Formula, Symmetry, Theory, Result
V3Au, Cmmm, r2SCAN, unscreened plasma energy of the conduction electrons 2.82 eV; lowest plasmon excitation energy 11.11 eV; −ε′/ε″ (633 nm) 0.10; percentage of solar radiation absorbed by an opaque slab 38 %; daylight transmission at 10 nm thickness 18 %; interband ε2 averaged over 800–2500 nm 57
Th6PdSb2, P-62m, r2SCAN+rVV10, unscreened plasma energy of the conduction electrons 3.22 eV; smallest eigenvalue of the unscreened plasma frequency tensor 2.33 eV; lowest plasmon excitation energy 14.30 eV; −ε′/ε″ (633 nm) 0.63; percentage of solar radiation absorbed by an opaque slab 32 %; daylight transmission at 10 nm thickness 23 %
Ag₂Pt₂O₇, Fd3̄m, r2SCAN, unscreened plasma energy of the conduction electrons 1.55 eV; lowest plasmon excitation energy 7.88 eV; −ε′/ε″ (633 nm) 0.14; percentage of solar radiation absorbed by an opaque slab 59 %; daylight transmission at 10 nm thickness 67 %; interband ε2 averaged over 800–2500 nm 22
Y4Pt2In5, P2/m, r2SCAN, unscreened plasma energy of the conduction electrons 3.95 eV; smallest eigenvalue of the unscreened plasma frequency tensor 2.93 eV; lowest plasmon excitation energy 12.66 eV; −ε′/ε″ (633 nm) 0.28; percentage of solar radiation absorbed by an opaque slab 38 %; daylight transmission at 10 nm thickness 30 %
MnPtGa, P6̄m2, r2SCAN, unscreened plasma energy of the conduction electrons 6.03 eV; smallest eigenvalue of the unscreened plasma frequency tensor 5.13 eV; lowest plasmon excitation energy 14.55 eV; percentage of solar radiation absorbed by an opaque slab 42 %; daylight transmission at 10 nm thickness 28 %; hyperbolic bandwidth 0.00 eV
Zr₂TcIr, Fm3̄m, r2SCAN, unscreened plasma energy of the conduction electrons 4.10 eV; lowest plasmon excitation energy 13.57 eV; percentage of solar radiation absorbed by an opaque slab 45 %; daylight transmission at 10 nm thickness 17 %; interband ε2 averaged over 800–2500 nm 28
BaCa2LaIr, P4/mmm, r2SCAN, unscreened plasma energy of the conduction electrons 2.75 eV; lowest plasmon excitation energy 9.63 eV; percentage of solar radiation absorbed by an opaque slab 48 %; daylight transmission at 10 nm thickness 32 %; hyperbolic bandwidth 0.00 eV; interband ε2 averaged over 800–2500 nm 23
CaAu₆Ga, P4/mmm, r2SCAN, unscreened plasma energy of the conduction electrons 4.92 eV; smallest eigenvalue of the unscreened plasma frequency tensor 4.04 eV; −ε′/ε″ (633 nm) 1.1; percentage of solar radiation absorbed by an opaque slab 31 %; daylight transmission at 10 nm thickness 35 %; hyperbolic bandwidth 0.00 eV
PdAu₂Sn₂Sb₂, C2/m, r2SCAN, unscreened plasma energy of the conduction electrons 5.97 eV; smallest eigenvalue of the unscreened plasma frequency tensor 4.80 eV; lowest plasmon excitation energy 14.51 eV; −ε′/ε″ (633 nm) 0.53; percentage of solar radiation absorbed by an opaque slab 28 %; daylight transmission at 10 nm thickness 17 %
Mg2Pd8Sn, C2/m, r2SCAN, unscreened plasma energy of the conduction electrons 4.39 eV; smallest eigenvalue of the unscreened plasma frequency tensor 3.64 eV; −ε′/ε″ (633 nm) 0.42; percentage of solar radiation absorbed by an opaque slab 36 %; daylight transmission at 10 nm thickness 27 %; hyperbolic bandwidth 0.00 eV
Li₂MgHg₃, P4/mmm, r2SCAN, unscreened plasma energy of the conduction electrons 8.02 eV; smallest eigenvalue of the unscreened plasma frequency tensor 7.62 eV; lowest plasmon excitation energy 7.46 eV; −ε′/ε″ (633 nm) 1.4; percentage of solar radiation absorbed by an opaque slab 15 %; daylight transmission at 10 nm thickness 23 %
Fe₂CoAlC, P4/mmm, r2SCAN, unscreened plasma energy of the conduction electrons 2.55 eV; lowest plasmon excitation energy 16.90 eV; percentage of solar radiation absorbed by an opaque slab 52 %; daylight transmission at 10 nm thickness 35 %; interband ε2 averaged over 800–2500 nm 26